{"compound": "indium gallium fluoride In3GaF6", "space_group": "Fm-3m", "method": "DFT (r2SCAN)", "formation energy [eV/atom]": -2.19}
{"compound": "strontium platinum antimonide SrPtSb2", "space_group": "P2_1/m", "system": "121Sb nuclear gamma resonance (NGR) spectrum", "method": "r²SCAN+rVV10", "mean isomer shift δ with respect to InSb [mm/s]": -0.29}
{"compound": "BaMgAgAs2", "space_group": "I-4m2", "method": "DFT (r2SCAN)", "mean interband ε″ (800–2500 nm)": 8.7}
{"compound": "CsNp2Se6", "space_group": "C2/m", "method": "r²SCAN+rVV10", "volume magnetization μ_0M [T]": 0.29, "electron spin polarisation at ε_F [%]": 100}
{"compound": "Sc2RhSi3", "space_group": "Cm", "method": "DFT (r2SCAN)", "stiffness matrix element C46 [GPa]": -7.2}
{"compound": "Rb3ZrS3", "space_group": "C2/m", "method": "hybrid DFT (HSE06)", "theoretical minimum direct energy gap [eV]": 1.05, "theoretical band gap with SOC [eV]": 0.86}
{"compound": "Na2LiMnCO7P", "space_group": "P2_1/m", "method": "r²SCAN+U shifted to the HSE06 gap", "refractive index n (λ → ∞)": 1.57, "high-frequency relative permittivity": 2.47, "refractive index at 589 nm": 1.59, "zero-frequency electronic birefringence Δn(0)": 0.077, "birefringence at 589 nm": 0.080, "Abbe value": 64}
{"compound": "Mg3Zr2Ga3", "space_group": "Pmmm", "method": "DFT (r2SCAN)", "Re ε_r at 633 nm wavelength": 6.4, "Im(ε) at 633 nm": 21}
{"compound": "Fe2(SeO3)3·H2O", "space_group": "P2_1/c", "method": "r²SCAN+U", "hole effective mass along the b axis [m0]": 3.9, "hole eff. mass (5° from c) [m0]": 8.5, "hole eff. mass (5° from bc-plane normal) [m0]": 8.8}
{"compound": "uranium vanadium chloride UVCl6", "space_group": "C2/m", "method": "r²SCAN+U+rVV10", "valence-band density-of-states effective mass [m0]": 22, "N_v at room temperature [per cm³]": 2.6e+21, "E(VB) − E(VB−1) in the spin channel of the valence-band maximum [eV]": 0.00}
{"compound": "RbGeBrF2", "space_group": "P2_1/m", "method": "r²SCAN+rVV10", "4p orbital population per Br atom (occupied states)": 5.5, "occupied Br 4p band center relative to the valence band maximum [eV]": -1.43, "2p orbital population per F atom (occupied states)": 5.6, "occupied F 2p band center relative to the valence band maximum [eV]": -3.95}
{"compound": "Tl4Sm3ErS8", "space_group": "R-3m", "method": "r²SCAN+rVV10 shifted to the HSE06 gap", "refractive index n (λ → ∞)": 2.59, "high-frequency relative permittivity": 6.70, "refractive index at 589 nm": 2.77, "zero-frequency electronic birefringence Δn(0)": 0.058, "birefringence at 589 nm": 0.074, "absorption threshold for vertical transitions at α = 1 μm⁻¹ [eV]": 3.07}